Q: What does DFT (r2SCAN) give for an In atom (bonded to 5 O; 3.65 Å from the defect) at an O vacancy (charge +2; the missing O was bonded to 1 In and 2 Ga; nearest metals In at 2.1 Å, Ga at 2.2 Å, Ga at 2.3 Å, Ga at 2.7 Å and Ga at 3.2 Å) in amorphous In-Ga mixed oxide with a molar In-to-Ga ratio of 1:1 (remark: such values missed their lab check, which had only other elements; a learned potential made the glass; includes a lasting rearrangement of the glass)?
A: The ¹¹⁵In NMR quadrupolar coupling parameter C_Q is 145 MHz and the electric-field-gradient (EFG) asymmetry η is 0.71.

Q: What does hybrid DFT (HSE06) give for O-site S (SO) in alpha-quartz SiO2 (N↑ − N↓ equivalent to 1 μB at q = +1 and 0 μB at q = 0) (remark: such barriers missed their lab check, and real ones can be far lower)?
A: The classical barrier for hole capture at charge state 0 (configuration-coordinate diagram) is 0.08 eV and the Marcus barrier for valence-band hole capture by the 0 charge state is 0.06 eV.

Q: What does HSE06 (partly with r²SCAN force constants) + T-matrix and Boltzmann transport give for Ga-site Mg (MgGa) in rhombohedral ZnInGaO4 (space group No. 160) (orientationally averaged, ordered configuration, 1×10²⁰ cm⁻³ defects in the -1 charge state, without scattering by free carriers) (remark: the same calculation in r2SCAN missed its lab check on dopants that give free carriers; the defect's scattering is probably a little low; the real, disordered material conducts heat much less well)?
A: The lattice thermal conductivity κ_L at 300 K including only the force-constant perturbation of the defect is 24.7 W/(m·K).

Q: What does a collision-limit estimate on CCSD(T)//PBE0-D3(BJ) with Lindemann falloff give for the gas-phase reaction CH3I → CH3 + I (remark: not checked against measurements)?
A: The log₁₀ k_ub (s⁻¹), upper bound at T = 300 °C and p(N2) = 100 Pa is -9.1.

Task: estimate the PBE0-D3(BJ)//ωB97X-D3(BJ) result for the gas-phase ion-pair formation e⁻ + PdCp(NH2) → Pd(NH2)⁺ + Cp⁻ + e⁻ (remark: not checked against measurements).
Answer: 0 K thermochemical limit for the reaction 8.22 eV

Task: estimate the RPBE result for the (31-44) twin boundary in WC-type MoP (remark: not checked against measurements).
Answer: grain boundary formation energy 1.465 J/m^2

Q: What does HSE06-D3(BJ)//r²SCAN+rVV10 give for the reaction Si2H6(g) + H* → Si2H5* + H2(g) (exchange with a surface group; the molecule's Si atom gives one of its own H atoms to the leaving group, and takes the surface's) at a surface Si atom at a step's edge on H-covered Si(001)-2×1 with unrebonded SB steps (4.73 nm² cell) (remark: not checked against measurements)?
A: The activation barrier from the adsorbed state is 2.13 eV, the apparent activation energy (TS relative to the separated reactants) is 1.68 eV, the reverse barrier height with respect to the products in their adsorbed state is 2.06 eV and the ΔE‡_overall, largest rise from any state to a subsequent one, desorption step included is 2.13 eV.

Task: estimate the RPBE ΔSCF on r²SCAN+rVV10 geometries result for a surface Ru atom (bonded to 6 Al and 4 Ru, and to 2 F of the adsorbate; 0.1 Å above the adsorbate-free surface's top heavy atom) beside reacted CF3 (split into CF (on Ru) and 2 × F (on Al and Ru)) on clean RuAl(110) surface (adsorbed at a surface density of 1.00 × 10¹⁴ per cm²) (remark: its lab check passed, but had no case like this; its calibration, in a metal, may not carry over; other products may be lower).
Answer: BE(Ru 3d5/2) relative to the Fermi edge with single-line experimental calibration 278.58 eV

Task: estimate the r²SCAN on HSE06 geometries result for interstitial H (H_i) in cubic Y2O3 (charge 0, spin 1/2, about C3 symmetry, nucleus: Y with 6 O at 2.25 to 2.33 Å, 4.2 Å from the atom with the most spin, mean of 3 alike) (remark: this charge is never the stable one; the isotropic part lacks core polarization).
Answer: ⁸⁹Y Fermi contact coupling a_iso -0.34 MHz and anisotropic ⁸⁹Y hyperfine parameter b (A∥ = a + 2b) -0.13 MHz

Q: What does DFT (r2SCAN) give for an O atom (bonded to 1 In and 2 Ga; to 1 In and 3 Ga without the defect; 3.74 Å from the defect) at interstitial H (charge -1; as a hydroxyl; nearest metals Ga at 2.4 Å, Ga at 2.5 Å, In at 2.7 Å, Ga at 2.8 Å and In at 3.0 Å) in amorphous In-Ga mixed oxide with a molar In-to-Ga ratio of 3:1 (remark: not checked against measurements; a learned potential made the glass; it may ionize in a larger cell; metals trap two of the electrons, and in HSE06 such forms are almost never as stable as charge +1; includes a lasting rearrangement of the glass; without the cell's charged background, about 0.2 eV higher per unit of positive charge; with the core hole its sign may differ)?
A: The initial-state chemical shift of the O 1s binding energy from its mean in the defect-free film is -0.09 eV and the initial-state ΔBE(O 1s) vs. the same atom without the defect is -0.25 eV.

Task: estimate the PBEsol + Boltzmann transport result for Ru/Rh(100) interface with fcc Rh and a thin melt-quenched Ru layer (28×10¹⁸ atoms/m² layer, arithmetic mean of 2 samples, lateral supercell area 116 Å²) (remark: the same calculation in r2SCAN missed its lab check; a learned potential made the layer; so thin a layer can crystallize, which makes the result depend on the cell).
Answer: diffusivity of surface scattering, 1 - p (0 if perfectly specular) 0.456 and thickness-normalised excess resistivity Δρ·d for one surface of a thick film 3.06 μΩ cm nm

Task: estimate the ωB97M-V//ωB97X-D3(BJ) result for gaseous Pd(OAc) (name: (acetato)palladium) (remark: not checked against measurements; spin-contaminated; lacks the spin-orbit correction).
Answer: first vertical ionization energy 9.15 eV

Task: estimate the transition-state theory on r²SCAN+rVV10 result for the reaction Ru(PhEt)(Et-chd) → Ru(PhEt)* + Et-chd* (Ru(PhEt)(Et-chd) = (1-ethyl-1,4-cyclohexadiene)(ethylbenzene)ruthenium) at a full inhibitor layer of butanethiol (bound by BuSH → C4H9S* + ½ H2; 5.6 per nm²), less one molecule per cell, on clean TiN(100) surface (at a gas pressure of 10 Pa, in a 1.78 nm² simulation cell) (remark: not checked against measurements; a structure isn't fully relaxed; from a constrained structure, not a true saddle; the reference layer relaxed to a lower form; with estimated vibrations).
Answer: log10 of the forward prefactor in s⁻¹ at 250 °C, with the adsorbed state as the initial state 13.9 and log10 of the forward rate constant from the adsorbed state (s⁻¹) at 250 °C -30.5

Q: What does optB88-vdW//rev-vdW-DF2 give for the fragmentation of surface-bound SiHN(CH3)2 into N(CH3)2 and SiH adsorbates on ZrSi2(021) (Si as the terminating layer, unit cell edges c < a < b) (remark: not checked against measurements)?
A: The reaction energy for separately adsorbed reactants and products is -0.79 eV.

Q: What does a collision-limit estimate on PBE0-D3(BJ) give for the gas-phase reaction As(OEt)3 → As(OEt)2 + OEt (remark: not checked against measurements)?
A: The maximum possible log10 k∞ at 200 °C, k∞ in s⁻¹ is -13.2, the maximum possible log10 k∞ at 300 °C, k∞ in s⁻¹ is -7.3 and the maximum possible log10 k∞ at 400 °C, k∞ in s⁻¹ is -3.1.

Task: estimate the r²SCAN+rVV10 result for polar orthorhombic (Pca21) HfO2 with N on 1.56% of the anion sites and F on 1.56% of the anion sites (variable-cell relaxation to zero stress, Hf32O62NF supercell) (remark: not checked against measurements).
Answer: calculated bandgap (counting any defect levels) 4.61 eV